{"compound": "Cu2Pd3V", "space_group": "P4/mmm", "method": "LDA", "remark": "doubtful: it includes the strain energy of another functional's geometry", "formation energy [eV/atom]": -0.1}
{"compound": "Ca3Ga3Ge2Rh (10-10) surface", "space_group": "P-62m", "system": "17.8 Å thick layer", "method": "BEEF-vdW", "work function [eV]": 3.2}
{"compound": "MgScRhZn", "space_group": "F-43m", "system": "Pd substituting for Rh, 1 in 8", "method": "r²SCAN", "substitution energy [eV]": -0.2}
{"compound": "FePt4Pd4", "space_group": "I4/mmm", "system": "neutral C interstitial, 27-atom cell", "method": "PBEsol", "largest shift of a host atom [Å]": 0.068}
{"compound": "EuLiO2", "space_group": "Pnma", "method": "r²SCAN", "largest spin moment on one atom [μB]": 6.027}
{"compound": "Pd8Pt2Sn", "space_group": "P-1", "system": "neutral antisite Sn on the Pt sublattice, relative to the pure elements, supercell of 33 atoms", "method": "r2SCAN+SOC", "remark": "doubtful: it includes the strain energy of another functional's geometry", "formation energy [eV]": -1.8}
{"compound": "CaY5Se6", "space_group": "C2/m", "system": "(010) surface, 12.1 Å film", "method": "BEEF-vdW", "remark": "doubtful: it includes the strain energy of another functional's geometry", "surface energy [J/m2]": 0.9}
{"compound": "Ag3InMg2 (11-20) surface", "space_group": "P-3m1", "system": "9.4 Å thick layer", "method": "r2SCAN+D3(BJ)-ATM", "remark": "doubtful", "density of states within about 0.2 eV of the Fermi level [states/eV per atom]": 0.404}